Calculated properties

When the recoil ejection of HfF4 from the surface of rearranged form of bare monoclinic HfO2(001), then modified (O replaced by 2 F: 11.4 per nm²) (kick along the outward normal to the group HfF4 as a whole with ligands that it shared with its neighbours, which has 2 Hf-O, 1 Hf-F and 4 F-Hf bonds to the surface and whose Hf lies 1.22 Å below the highest atom, 1.06 nm² cell at 0 K, one trajectory after a recoil of 19.1 eV) is calculated with r²SCAN molecular dynamics (remark: may be off, as the trajectory didn't conserve energy well), the ΔPE at 14.78 fs is 2.41 eV, the ΔPE at 29.65 fs is 4.48 eV, the ΔPE at 47.9 fs is 6.32 eV, the ΔPE at 64.85 fs is 8.11 eV, the ΔPE at 85.54 fs is 9.28 eV and the ΔPE at 108.88 fs is 9.94 eV.

We ran r²SCAN molecular dynamics on the recoil ejection of Si(CH3)3 from the surface of amorphous SiO2 with OSiMe3 and OH coverages of 2.1 and 2.1 nm⁻² respectively (11.59 eV of recoil energy imparted along the outward normal to the entire Si(CH3)3 moiety, attached via 1 Si–O bond with its Si lying 2.09 Å beneath the topmost atom, 1.45 nm² simulation cell, 0 K, single run) (remark: a learned potential made the glass) and found that its ΔPE at 10.3 fs is 1.48 eV, its ΔPE at 20.8 fs is 2.92 eV, its ΔPE at 31.3 fs is 4.04 eV, its ΔPE at 44.8 fs is 5.29 eV, its ΔPE at 61.3 fs is 6.32 eV and its ΔPE at 80.8 fs is 7.20 eV.

When one impact of a neutral 25 eV Kr atom on (100)-oriented silicon with 13.5 × 10¹⁴ fluorine atoms/cm² added to its bare p(2×2) asymmetric-dimer surface (incident at 90° to the surface plane, undeflected path 0.72 Å from F and 1.81 Å from Si, respectively 1.0 Å above and 0.2 Å below the highest host atom, depth positive below that atom, target temperature 0 K) is calculated with r²SCAN molecular dynamics (remark: the total energy wasn't well conserved; one trajectory, not a mean), the ΔPE at 583 fs is 6.94 eV and the ΔPE at 667 fs is 6.79 eV.

When the recoil ejection of CuO from the surface of initially adsorbate-free Cu(111) slab with O added at an areal density of 6.1 nm⁻² (recoil of 7.654 eV along the outward normal given to the entire CuO group with the ligands it shares with neighbours, 9 Cu–Cu and 2 O–Cu surface bonds, Cu 1.13 Å beneath the top atom, cell area 0.66 nm², 0 K, one trajectory) is calculated with r²SCAN molecular dynamics, the ΔPE at 13.5 fs is 1.01 eV, the ΔPE at 26.33 fs is 1.82 eV, the ΔPE at 42.09 fs is 2.07 eV, the ΔPE at 61.57 fs is 3.36 eV, the ΔPE at 80.65 fs is 3.42 eV and the ΔPE at 98.5 fs is 4.34 eV.